Calculated properties

Formula; System; Functional; Remark; Result
amorphous In-Ga-Zn oxide (In:Ga:Zn = 4:2:3); In atom (bonded to 5 O at 2.06 to 2.38 Å), defect-free, quenched sample 4; LAK on r2SCAN geometries; "such values missed their lab check, which had only other elements; a learned potential made the glass"; ¹¹⁵In quadrupolar coupling constant C_Q 100 MHz
amorphous In-Ga-Zn oxide (In:Ga:Zn = 5:1:6); In atom (bonded to 6 O at 2.18 to 2.24 Å), defect-free, quenched sample 2; LAK on r2SCAN geometries; "such values missed their lab check, which had only other elements; a learned potential made the glass"; ¹¹⁵In quadrupolar coupling constant C_Q 111 MHz
amorphous In-Ga-Zn oxide (In:Ga:Zn = 2:1:1); "In atom (neighbours O at 2.10, 2.11, 2.20 and 2.22 Å; H at 1.80 Å; nearest metal In at 3.28 Å; 1.8 Å from the defect) at an O vacancy holding one H (charge +1; as H on metal; the missing O was bonded to 3 In and 1 Zn; nearest metals In at 1.9 Å, In at 2.5 Å, Zn at 2.6 Å, In at 2.7 Å and In at 3.3 Å)"; HSE06 on r2SCAN geometries; "such values missed their lab check, which had only other elements; a learned potential made the glass; includes a lasting rearrangement of the glass"; "¹¹⁵In quadrupolar coupling constant C_Q -251 MHz; quadrupolar asymmetry 0.29"
In2O3 (amorphous); "In atom (bonded to 5 O; to 6 O without the defect; 2.37 Å from the defect) at an O vacancy (charge 0; the missing O was bonded to 4 In; nearest metals In at 1.6 Å, In at 1.8 Å, In at 2.4 Å, In at 2.5 Å and In at 3.7 Å)"; LAK on r2SCAN geometries; "such values missed their lab check, which had only other elements; a learned potential made the glass"; ¹¹⁵In quadrupolar coupling constant C_Q 241 MHz
a-InGaZnO (In:Ga:Zn = 1:2:1); In atom (bonded to 6 O at 2.06 to 2.50 Å), defect-free, quenched sample 4; HSE06 on r2SCAN geometries; "such values missed their lab check, which had only other elements; a learned potential made the glass"; ¹¹⁵In quadrupolar coupling constant C_Q 237 MHz
InGaZnO4 (amorphous); "In atom (with a share of the trapped electrons; neighbours O at 2.16, 2.17, 2.19 and 2.23 Å; nearest metal In at 2.81 Å; 1.52 Å from the defect) at an O vacancy (charge 0; the missing O was bonded to 3 In and 1 Zn; nearest metals In at 1.5 Å, In at 2.0 Å, In at 2.4 Å, Zn at 2.5 Å and Zn at 3.1 Å)"; HSE06 on r2SCAN geometries; "such values missed their lab check, which had only other elements; a learned potential made the glass; the sign means little, as η is near 1"; "¹¹⁵In quadrupolar coupling constant C_Q -110 MHz; quadrupolar asymmetry 0.90"
amorphous In-Ga-Zn oxide (In:Ga:Zn = 10:1:1); In atom (bonded to 6 O at 2.06 to 2.38 Å), defect-free, quenched sample 1; r2SCAN meta-GGA; "such values missed their lab check, which had only other elements; a learned potential made the glass"; "¹¹⁵In quadrupolar coupling constant C_Q 233 MHz; quadrupolar asymmetry 0.75"
a-InGaZnO (In:Ga:Zn = 1:1:2); "In atom (bonded to 5 O; 3.45 Å from the defect) at interstitial H (charge -1; as H on metal; nearest metals Ga at 1.6 Å, Zn at 1.9 Å, Zn at 2.3 Å, In at 3.0 Å and Zn at 3.2 Å)"; r2SCAN meta-GGA; "such values missed their lab check, which had only other elements; a learned potential made the glass; usually not the lowest form at this charge; includes a lasting rearrangement of the glass"; "¹¹⁵In quadrupolar coupling constant C_Q 201 MHz; quadrupolar asymmetry 0.61"